DFT results

Q: What does MS-PBEl give for the (110) Sc2PtPd surface (Fm-3m, No. 225) (11.5 Å film) (remark: doubtful: it includes the strain energy of another functional's geometry)?
A: The surface energy γ is 1.28 J/m^2.

Q: What does r²SCAN give for K2NbCl6 (P4/mnc, No. 128)?
A: The DOS near E_F (about ±0.4 eV) is 0.808 states/eV per atom.

Task: estimate the r²SCAN result for Pb incorporated on the Sb sublattice (PbSb) in Ti2Ni9Sb (P4/mmm, No. 123) (1 in 4).
Answer: ΔE_sub 1.03 eV

Q: What does r²SCAN+SOC give for neutral Pt on the Ir site (PtIr) in Mg3Ir2PtIn3 (P-62m, No. 189) (27-atom cell)?
A: The DOS near E_F (about ±0.4 eV) is 0.401 states/eV per atom.

Q: What does r²SCAN give for the (010) Cd3HgS3Se surface (Cm, No. 8) (10.4 Å film)?
A: The IP is 6.09 eV.

Q: What does HSE06 give for the (10-11) Pt2AuSn4 surface (R-3m, No. 166) (11.3 Å film) (remark: doubtful)?
A: The electron work function is 4.39 eV.

Q: What does r²SCAN give for Si incorporated on the Al sublattice (SiAl) in InGa2AlSb4 (I-42m, No. 121) (1 in 5)?
A: The lattice parameter a is 6.260 angstrom, the lattice constant c is 12.51 angstrom, the mean dopant-site bond length (CN = 4) is 2.624 angstrom and the volume change per atom is 0.545 %.

Task: estimate the r²SCAN+rVV10 result for neutral Pd on the Ni site (PdNi) (next to 10 Ni and 2 Pt) in PtPdNi3 (C2/m, No. 12) (30-atom cell, from the pure elements) (remark: doubtful: it includes the strain energy of another functional's geometry).
Answer: E_f 0.08 eV

Task: estimate the PET-MAD-S 1.6 (machine-learned potential) result for Pb incorporated on the Sn sublattice (PbSn) in hexagonal Ti3Sn (1 in 6).
Answer: ΔE_sub 0.91 eV

Q: What does PBEsol give for CdBe2HgTe4 (I-4, No. 82)?
A: The cell volume per atom is 27.4 Å3/atom.

Task: estimate the PBEsol result for a (10-10) film of MgZn2O3 (about 10 Å thick ({211} on the underlying cubic axes), with Sn for the outermost Zn).
Answer: IP 5.32 eV

Q: What does HSE12 give for the (110) surface of TaPdZn2 (P4/mmm) (8.1 Å film)?
A: The calculated energy band gap is 0.00 eV.

Q: What does r²SCAN give for Mg2Pt5Sb (Pbam, No. 55)?
A: The DOS near E_F (about ±0.4 eV) is 0.346 states/eV per atom.

Task: estimate the r²SCAN result for CmSe2 (P4/nmm, No. 129).
Answer: DOS near E_F (about ±0.4 eV) 0.171 states/eV per atom and maximum local spin moment 6.804 Bohr magnetons

Q: What does HSE06 give for Au substituting for Mg in MgAl2O4 (Cmcm) (1 in 10)?
A: The calculated largest eigenvalue gap in the neighborhood of the Fermi level is 2.667 eV, the calculated electronic gap between occupied and empty levels is 2.462 eV, the net spin magnetic moment per cell is 1 Bohr magnetons and the maximum local spin moment is 0.537 Bohr magnetons.

Task: estimate the WC result for a (110) film of Mn2Fe3Co2 (about 11 Å thick (on the ordered crystal's own axes), with Pt for the outermost Co).
Answer: magnetic moment 1.76 Bohr magnetons per atom

Task: estimate the PBEsol result for the (100) Y2HfRh2 surface (P4/mbm, No. 127) (10.4 Å film).
Answer: DOS near E_F (about ±0.2 eV) 1.004 states/eV per atom

Task: estimate the HSE12s+SOC result for the (100) Tl4InBr5 surface (I4/m, No. 87) (20.7 Å film).
Answer: electron affinity (EA) 3.03 eV

Task: estimate the PBEsol result for neutral Ti on the Pd site (TiPd) in TiRh2Pd (P4/mmm, No. 123) (32-atom cell).
Answer: DOS near E_F (about ±0.4 eV) 0.770 states/eV per atom

Task: estimate the PBEsol result for the (100) Co3Ag2Al surface (C2/m, No. 12) (16.2 Å film) (remark: doubtful: the cells may differ in a second way, such as a distortion that only some of them made, so their differences needn't come from the stated change).
Answer: DOS near E_F (about ±0.2 eV) 0.938 states/eV per atom and spin polarization around the Fermi energy -62.63 %

Q: What does r²SCAN give for Ba2SrMg3O6 (C2, No. 5)?
A: The average electron effective mass is 0.44 m_0.

Task: estimate the vdW-DF3-opt1 result for the (001) Ni2AlP surface (P21/c, No. 14) (7.8 Å film) (remark: doubtful: it includes the strain energy of another functional's geometry).
Answer: surface energy γ 2.15 J/m^2

Task: estimate the r²SCAN result for a neutral F-site vacancy (VF) (next to 1 Cu and 1 Ni) in Tl2CuNiF6 (P4/mmm, No. 123) (30-atom cell) (remark: not the ground state).
Answer: mean outward NN displacement Δr around the defect 0.039 angstrom and maximum displacement of a host atom from its unrelaxed position 0.103 angstrom

Task: estimate the HISS result for the (110) Ag4CuZn5 surface (P4/mmm, No. 123) (6.3 Å film).
Answer: calculated energy band gap 0.00 eV